DFT results

Al2BiLaO6 (Imm2, orthorhombic), P atom occupying an O lattice site (P_O) (site 2 of 3), 2.78% P / r2SCAN / theoretical widest DOS gap near the Fermi level EF: 1.575 eV / theoretical highest occupied to lowest unoccupied eigenvalue gap: 0.395 eV
Mo3NbSe4Te4 (P3m1, trigonal) / rVV10 / DOS within ~0.4 eV of EF: 0.360 states/eV per atom
permingeatite (Cu3SbSe4) / LDA / DOS within ~0.4 eV of EF: 0.375 states/eV per atom
CuRhRu4Ti6 (I4/mmm, tetragonal) / PBEsol+DMFT / theoretical bandgap: 0.00 eV
GeLa2Rh (Amm2, orthorhombic), neutral Rh monovacancy (V_Rh), 24-atom cell / PBEsol / DOS within ~0.4 eV of EF: 0.837 states/eV per atom
Se5Sr4Y (I4/m, tetragonal), neutral Sr interstitial (Sr_i), 30-atom cell / PBEsol / DOS within ~0.4 eV of EF: 0.328 states/eV per atom
GeHgSr2(110) surface (Fm-3m, cubic), 13.6 Å film / SOGGA (remark: doubtful: it includes the strain energy of another functional's geometry) / surface energy: 0.67 J m⁻²
CoP2W (P63/mmc, hexagonal) / r2SCAN / formation energy from the elements: -0.51 eV/atom
Ta3B2 (P4/mbm), (101) surface, 5.8 Å film / HSE06 / DOS within ~0.2 eV of EF: 0.361 states/eV per atom
AsCsKMg2Sb (Imm2, orthorhombic) / PBEsol / formation energy from the elements: -0.63 eV/atom
CaCu4In (F-43m, cubic), Ti atom occupying a Ca lattice site (Ti_Ca), 1 in 4 / PBEsol / substitution energy E_sub: 0.39 eV
Al2C2Mo3Nb (P3m1, trigonal), neutral Al-on-Mo antisite defect (Al_Mo) (site 3 of 3), 32-atom cell / vdW-DF3-opt1 / DOS within ~0.4 eV of EF: 0.536 states/eV per atom
AsInS3, neutral S monovacancy (V_S) (next to 1 As and 2 In) in a sheet, 20-atom cell / mBEEF (remark: doubtful) / IP: 5.87 eV
Sc6Sn2N (Fm-3m), (111) surface, 15.4 Å film / r2SCAN+D3(BJ)-ATM / work function φ: 3.83 eV
LiRhSnZr(110) surface (F-43m, cubic), 9.0 Å film / r2SCAN+rVV10 / CBM depth below vacuum: 3.20 eV
Fe2KRbSe4 (C2, monoclinic), Pb atom occupying a Fe lattice site (Pb_Fe) (site 2 of 2), 1 in 8 / HSE06 / substitution energy E_sub: 1.64 eV